## reaction Cu(hfac)(cod)* → Cu(cyclo[CCH2CH2CHCHCH2CH2CH])(hfac)* + H* on Al-terminated θ-CuAl2(001) precovered with 13.7 H per nm², 1.83 nm² cell, cod: 1,5-cyclooctadiene, hfac: hexafluoroacetylacetonate
optB88-vdW//rev-vdW-DF2 results
remark: the same calculation in rev-vdW-DF2 missed its lab check on clean surfaces' barriers; the barrier may be too high, as the path starts above the reactants' lowest state; the surface itself rearranges; the layer rearranges into a higher form than its reference, and a lower one may exist; may include a further rebuilding of the surface; a lower path, on which other bonds change too, may exist; any barrier to entering the layer is left out
ETS − E(gas-phase reactant): -0.74 eV

## CH₃OH(ad) → CH₂OH(ad) + H(ad) on EtCp/Ir(211) (EtCp precoverage 1.6 × 10¹⁴ cm⁻²), 1.82 nm² cell
optB88-vdW//rev-vdW-DF2 results
remark: the same calculation in rev-vdW-DF2 missed its lab check on clean surfaces' barriers; the barrier may be too high, as the path starts above the reactants' lowest state; any barrier to entering the layer is left out
ETS − E(gas-phase reactant): -0.24 eV

## H loss from SiH₃CH₃* to form SiH₂CH₃* and H* on the Si-terminated (111) facet of C54-type TiSi₂ already bearing 8.8 Br adatoms per nm², 1.36 nm² cell
optB88-vdW//rev-vdW-DF2 results
remark: the same calculation in rev-vdW-DF2 missed its lab check on clean surfaces' barriers; the layer has a lower arrangement that the search missed; the surface itself rearranges; the search may have missed a lower arrangement of the layer; may include a further rebuilding of the surface; the layer is metastable
ETS − E(gas-phase reactant): 0.70 eV

## transfer of one hydrogen atom from H₂O* to the surface, leaving OH*, on Rh(211) initially covered with 1.7 Cp rings/nm², 1.78 nm² cell
RPBE//rev-vdW-DF2 results
remark: the search may have missed a lower arrangement of the layer; any barrier to entering the layer is left out
ETS − E(gas-phase reactant): 0.65 eV

## reaction HCl* → Cl* + H* on Al-terminated γ-TiAl(110) precovered with 11.0 Cl per nm², 1.37 nm² cell
rev-vdW-DF2 results
remark: this method missed its lab check on clean surfaces' barriers; the layer has a lower arrangement that the search missed; the surface itself rearranges; counts from the reactant's rearranged layer; the top may be too high, as its layer is in a higher form than the reactant's; may include a further rebuilding of the surface; the layer is metastable
ETS − E(gas-phase reactant): 1.93 eV
coverage-induced shift of the transition-state energy from its clean-surface value, both relative to the gas phase: 2.11 eV

## reaction NiCp(NO)* → Ni(NO)* + (Cp)* on Ni-terminated δ-Ni2Si(100) (axes b < a < c) precovered with 13.4 Si per nm², 1.05 nm² cell
optB88-vdW//rev-vdW-DF2 results
remark: the same calculation in rev-vdW-DF2 missed its lab check on clean surfaces' barriers; the barrier may be too high, as the path starts above the reactants' lowest state; the surface itself rearranges; DFT didn't follow the whole path
ETS − E(gas-phase reactant): -1.34 eV

## surface reaction SiH₂Cl₂_ads → SiH₂Cl_ads + Cl_ads on CoSi₂(110), Co/Si termination
RPBE//rev-vdW-DF2 results
remark: it probably has a faster way to split
ETS − E(gas-phase reactant): 0.90 eV

## reaction Ru(EtCp)(dmpd)* → Ru(CH3C(CH2)CHC(CH2)CH2)(EtCp)* + H* on Ru(10-15) precovered with 5.9 CO per nm², 1.69 nm² cell, dmpd: 2,4-dimethylpentadienyl
r²SCAN+rVV10//rev-vdW-DF2 results
remark: the same calculation in rev-vdW-DF2 missed its lab check on clean surfaces' barriers; any barrier to entering the layer is left out
ETS − E(gas-phase reactant): -3.65 eV